Calculated properties

According to optB88-vdW, Cd₃ZnTeSe₃ in Cm, no. 8 (remark: doubtful: it includes the strain energy of another functional's geometry) has a formation energy referenced to the I4̄2m phases of Cd₃ZnTe₄ and Cd₃ZnSe₄ of 7.428 meV/atom.